## tetragonal Ba4 Fe2 I5 Te4 (I4/m)
r²SCAN+rVV10 results
crystallographic density Dx: 5.31 g/cc
E_compound − E_competing phases: 22 meV per atom
atomisation energy per atom: 3.88 eV per atom

## cubic Pb1 Sr2 (Fm-3m)
r2SCAN meta-GGA results
crystallographic density Dx: 4.85 g/cc
E_compound − E_competing phases: 22 meV per atom
atomisation energy per atom: 2.83 eV per atom

## VReF6 (R-3)
r²SCAN+U results
crystallographic density Dx: 5.32 g/cc
E_compound − E_competing phases: 61 meV per atom

## cubic Bi1 Rh1 Sc1 (F-43m)
r2SCAN meta-GGA results
crystallographic density Dx: 9.00 g/cc
E_compound − E_competing phases: -54 meV per atom
atomisation energy per atom: 4.71 eV per atom
total density of states (TDOS) at EF: 0.86 per eV per atom

## tetragonal Mg2 O4 Si1 (I-42d)
r2SCAN meta-GGA results
crystallographic density Dx: 3.02 g/cc
E_compound − E_competing phases: 59 meV per atom
atomisation energy per atom: 5.80 eV per atom
measured: Mg2 O4 Si1 (olivine, Pnma): density 3.224 g/cm³

## cubic Pt1 Rh1 Zn2 (Fm-3m)
r2SCAN meta-GGA results
crystallographic density Dx: 13.06 g/cc
E_compound − E_competing phases: -20 meV per atom
atomisation energy per atom: 4.10 eV per atom
total density of states (TDOS) at EF: 0.30 per eV per atom

## orthorhombic Cd1 O7 S2 (P212121)
r2SCAN meta-GGA results
crystallographic density Dx: 3.28 g/cc
E_compound − E_competing phases: 16 meV per atom
atomisation energy per atom: 4.09 eV per atom

## rhombohedral I1 Mo3 Te3 (R-3)
r2SCAN meta-GGA results
crystallographic density Dx: 6.97 g/cc
E_compound − E_competing phases: -6 meV per atom
atomisation energy per atom: 3.90 eV per atom
total density of states (TDOS) at EF: 0.41 per eV per atom